Computed values

[BEEF-vdW on rev-vdW-DF2 geometries] bare Cu2O(111), ordered monolayer of the sulfonic acid C8H18O3S (R-SO3H → RSO3* + H*, R = octyl, H* on a surface anion), 3.23 molecules per nm², 1 per cell (remark: not checked against measurements; a non-stoichiometric surface may be more stable; includes a rearrangement of the surface): average reaction energy per adsorbate (uncoated surface and gas as reference, negative = favourable) = -2.44 eV
[BEEF-vdW on rev-vdW-DF2 geometries] pristine m-HfO2(001), ordered monolayer of the thiol C10H5F17S (R-SH → RS* + H*, R = 1H,1H,2H,2H-perfluorodecyl, H* on a surface anion), 1.9 molecules per square nanometre, with 1 in the computational cell (remark: not checked against measurements): average reaction energy per adsorbate (uncoated surface and gas as reference, negative = favourable) = -2.03 eV
[BEEF-vdW on rev-vdW-DF2 geometries] pristine TiN(100), ordered monolayer of the carboxylic acid C7H6O2 (R-COOH → RCOO* + ½ H2, R = phenyl), 3.2 molecules per square nanometre, with 2 in the computational cell (remark: not checked against measurements): average reaction energy per adsorbate (uncoated surface and gas as reference, negative = favourable) = -2.29 eV, Φ_bare = 3.14 eV
[rev-vdW-DF2] bare α-Al2O3(0001), ordered monolayer of the phosphonic acid C12H24F3O3P (R-PO(OH)2 → RPO3H* + H*, R = 12,12,12-trifluorododecyl, H* on a surface anion), 2.56 molecules per nm², 1 per cell (remark: not checked against measurements; protons moved, so the layer isn't quite the equation's product; includes a rearrangement of the surface): average reaction energy per adsorbate (uncoated surface and gas as reference, negative = favourable) = -5.18 eV, reaction energy per unit area relative to the uncoated surface and gas-phase molecules (negative = favorable) = -13.2 eV/nm²
[BEEF-vdW on rev-vdW-DF2 geometries] bare Cu(111), ordered monolayer of the thiol C12H26S (R-SH → RS* + ½ H2, R = dodecyl), 4.55 molecules per nm², 1 per cell (remark: not checked against measurements; without the metal adatoms that real thiolates bind): average reaction energy per adsorbate (uncoated surface and gas as reference, negative = favourable) = -1.48 eV
[BEEF-vdW on rev-vdW-DF2 geometries] (110) face of bare tungsten, ordered monolayer of the phosphonic acid C6H7O3P (R-PO(OH)2 → RPO3* + H2, R = phenyl), 3.54 molecules per square nanometre, with 1 in the computational cell (remark: not checked against measurements): average reaction energy per adsorbate (uncoated surface and gas as reference, negative = favourable) = -3.24 eV, Φ_bare = 5.06 eV
[optB88-vdW on rev-vdW-DF2 geometries] (0001) face of bare cobalt, ordered monolayer of the phosphonic acid C12H27O3P (R-PO(OH)2 → RPO3H* + ½ H2, R = dodecyl), 4.76 molecules per square nanometre, with 1 in the computational cell (remark: not checked against measurements): average reaction energy per adsorbate (uncoated surface and gas as reference, negative = favourable) = -3.07 eV
[optB88-vdW on rev-vdW-DF2 geometries] (110) face of bare molybdenum, ordered monolayer of the carboxylic acid C19H38O2 (R-COOH → RCOO* + ½ H2, R = octadecyl), 3.58 molecules per square nanometre, with 1 in the computational cell (remark: not checked against measurements; a carboxylate has bent over, and binds through its carbon too): average reaction energy per adsorbate (uncoated surface and gas as reference, negative = favourable) = -4.57 eV
[rev-vdW-DF2] (0001) face of bare ruthenium, ordered monolayer of the alcohol C4H10O (R-OH → RO* + ½ H2, R = butyl), 3.97 molecules per square nanometre, with 1 in the computational cell (remark: not checked against measurements): average reaction energy per adsorbate (uncoated surface and gas as reference, negative = favourable) = -1.05 eV, reaction energy per unit area relative to the uncoated surface and gas-phase molecules (negative = favorable) = -4.2 eV/nm², Φ_bare = 5.36 eV
[optB88-vdW on rev-vdW-DF2 geometries] (0001) face of α-quartz (SiO2) carrying 9.7 geminal silanol groups per square nanometre, ordered monolayer of the aminosilane C22H49NSi (O-H* + R-SiMe2(NMe2) → O-SiMe2R* + HNMe2, R = octadecyl), 3.25 molecules per square nanometre, with 2 in the computational cell (remark: not checked against measurements): average reaction energy per adsorbate (uncoated surface and gas as reference, negative = favourable) = -2.09 eV
[BEEF-vdW on rev-vdW-DF2 geometries] (111) face of bare gold, ordered monolayer of the thiol C11H24S (R-SH → RS* + ½ H2, R = undecyl), 3.92 molecules per square nanometre, with 2 in the computational cell (remark: not checked against measurements; without the metal adatoms that real thiolates bind; without the herringbone reconstruction): average reaction energy per adsorbate (uncoated surface and gas as reference, negative = favourable) = -0.72 eV
[r²SCAN+rVV10 on rev-vdW-DF2 geometries] H/Si(100)-(2×1) (1 H on each dimer atom), ordered monolayer of the alkene C13H24 (Si-H* + R-CH=CH2 → Si-CH2CH2R*, R = undec-10-enyl), 3.38 molecules per square nanometre, with 2 in the computational cell (remark: not checked against measurements): average reaction energy per adsorbate (uncoated surface and gas as reference, negative = favourable) = -2.38 eV
[r²SCAN+rVV10 on rev-vdW-DF2 geometries] (110) face of bare tantalum, ordered monolayer of the carboxylic acid C19H38O2 (R-COOH → RCOO* + ½ H2, R = octadecyl), 4.35 molecules per square nanometre, with 1 in the computational cell (remark: not checked against measurements; a carboxylate has bent over, and binds through its carbon too): average reaction energy per adsorbate (uncoated surface and gas as reference, negative = favourable) = -5.11 eV
[BEEF-vdW on rev-vdW-DF2 geometries] clean TiO2 anatase (101), ordered monolayer of the carboxylic acid C7H6O2 (R-COOH → RCOO* + H*, R = phenyl, H* on a surface anion), 3.45 molecules per square nanometre, with 2 in the computational cell (remark: not checked against measurements): average reaction energy per adsorbate (uncoated surface and gas as reference, negative = favourable) = -1.12 eV